Simulation summary

GeAs4STe6 (space group P-3m1) by SCAN+rVV10 => calculated energy gap 0.39 eV